DFT results

Compound & Space group & Case & Theory & Remark & Isotropic ¹¹B hyperfine coupling a [MHz] & Axial ¹¹B hyperfine coupling b (A∥ = a + 2b) [MHz] \\
\hline
BN & F-43m & carbon-on-nitrogen substitution, charge 0, spin 1/2, about C3v symmetry, nucleus: B with 4 N at 1.56 Å, 3.88 Å from the atom with the most spin, mean of 3 alike & hybrid DFT (HSE06) & in a test radical the isotropic part was over 25% off the all-electron value & 0.68 & 0.90 \\